| formula | system | theory | remark | result |
|---|---|---|---|---|
| B-doped 4H-SiC (P6₃mc, 3.0×10²¹ cm⁻³, 6.25% of C sites substituted) | periodically repeated neutral dopants, k site coordinated by 4 Si, r2SCAN lattice constants of the pristine host, site symmetry 3m, no SOC | LAK on r²SCAN geometries | not checked against measurements; another form is close in energy, and other methods may prefer it; its carriers are neither clearly free nor bound; the valence band edge is ill-defined | calculated mean energy of the minority-spin impurity band in the gap (above the valence band edge) 0.32 eV; calculated bottom of the minority-spin impurity band in the gap (above the valence band edge) -0.25 eV; calculated top of the minority-spin impurity band in the gap (above the valence band edge) 0.91 eV; filling of the minority-spin impurity band in the gap 41 %; share on B of the minority-spin impurity band in the gap 27 %; share on B's neighbors of the minority-spin impurity band in the gap 29 % |
| SiGe (F-43m) with a substitutional nitrogen concentration of 1.5×10²¹ cm⁻³ (6.25% of the silicon sublattice) | ordered alloy, neutral dopants in a periodic supercell, undoped r2SCAN lattice parameters, without SOC | LAK on r²SCAN geometries | not checked against measurements | calculated mean energy of the minority-spin impurity band in the gap (above the valence band edge) 0.82 eV; calculated bottom of the minority-spin impurity band in the gap (above the valence band edge) 0.30 eV; calculated top of the minority-spin impurity band in the gap (above the valence band edge) 1.00 eV; filling of the minority-spin impurity band in the gap 32 %; share on N of the minority-spin impurity band in the gap 13 %; share on N's neighbors of the minority-spin impurity band in the gap 39 % |
| N-doped SiGe (F-43m, 2.2×10²⁰ cm⁻³, 0.926% of Si sites substituted) | ordered alloy, neutral dopants in a periodic supercell, undoped r2SCAN lattice parameters, without SOC | TASK on r²SCAN geometries | not checked against measurements | calculated mean energy of the minority-spin impurity band in the gap (above the valence band edge) 0.76 eV; calculated bottom of the minority-spin impurity band in the gap (above the valence band edge) 0.59 eV; calculated top of the minority-spin impurity band in the gap (above the valence band edge) 0.81 eV; filling of the minority-spin impurity band in the gap 4 %; share on N of the minority-spin impurity band in the gap 13 %; share on N's neighbors of the minority-spin impurity band in the gap 36 % |